Task: estimate the PBEsol+SOC result for K2Na2HgAs2 [R-3m].
Answer: Debye temperature from elastic wave velocities 133.5 K

Q: What does HSE12s give for Pd2InHf [Cmmm]?
A: The volume is 18.2 Å3/atom.

Q: What does EAM (force field) give for Zr8Pt2AgAu [I4/mmm]?
A: The polycrystalline shear wave velocity is 1.601 km s⁻¹ and the Debye temperature from elastic wave velocities is 194.5 K.

Task: estimate the GW (G₀W₀@HSE06) result for ScInN2 [P-3m1].
Answer: calculated minimum direct band gap 2.353 eV

Q: What does PBEsol give for CoCuPt8 [Cmmm]?
A: The CoPt4–CuPt4 mixing energy (I4/mmm endmembers as reference) is 25.15 meV/atom, the Voigt-Reuss-Hill Poisson ratio ν_VRH is 0.369, the aggregate compressional wave velocity VP is 4.318 km s⁻¹, the polycrystalline shear wave velocity is 1.966 km s⁻¹ and the Debye temperature from elastic wave velocities is 271.9 K.

Q: What does r2SCAN give for RhIn [P63/mmc] (on the lattice of PdIn) (remark: doubtful)?
A: The average electron speed at the Fermi level is 2.395 10⁵ m/s.

Q: What does PBEsol give for LaY2In3 [P4/mmm]?
A: The volume is 26.8 Å3/atom.

Task: estimate the PET-OMat-S (machine-learned potential) result for ordered Sn0.5Ge0.5S2 [P-42c] (remark: doubtful).
Answer: mean phonon thermal conductivity κph at a temperature of 300 K 2.381 W/mK, phonon thermal conductivity κph in the plane normal to c at room temperature 2.170 W/mK, c-axis component of the lattice thermal conductivity tensor at room temperature 2.804 W/mK and orientation-averaged phonon thermal conductivity at room temperature for isotopically pure material 2.414 W/mK

Task: estimate the r2SCAN result for NbRuAl [P-6m2].
Answer: lowest optical phonon frequency at Γ (imaginary shown as negative) -114.6 cm⁻¹

Task: estimate the HISS result for CoZn3Te4 [P-42m] (remark: doubtful).
Answer: electron effective mass m* 1.66 m_e

Task: estimate the PET-MAD-S 1.6 (machine-learned potential) result for ordered Ga0.6Al0.4As0.8Sb0.2 [Cm].
Answer: Hill-averaged shear modulus GH 37.45 GPa, VRH-averaged elastic modulus E 93.59 GPa, Voigt-Reuss-Hill Poisson ratio ν_VRH 0.249, calculated Vickers hardness (empirical relation) 5.655 GPa, aggregate compressional wave velocity VP 4.869 km s⁻¹ and polycrystalline shear wave velocity 2.813 km s⁻¹

Task: estimate the MACE-MPA-0 (machine-learned potential) result for V2TiSiC4 [P3m1] (+2.25% axial strain in the [0001] direction).
Answer: volume 11.8 Å3/atom

Task: estimate the r2SCAN+D3(BJ) result for BiSbTe5 [Cm] (-3% uniaxial strain along [010]) (remark: without LO-TO splitting).
Answer: highest optical phonon frequency at Γ 184 cm⁻¹

Q: What does DSH give for RbLaO2 [R3m]?
A: The calculated band gap is 6.33 eV.

Q: What does PET-MAD-S 1.6 (machine-learned potential) give for Cs2KLa3Se6 [C2/m]?
A: The incompressibility is 35 GPa.

Q: What does PBEsol give for Bi4O7 [P-1] (-3% biaxial strain in the (100) plane) (remark: without LO-TO splitting)?
A: The highest optical phonon frequency at Γ is 653 cm⁻¹.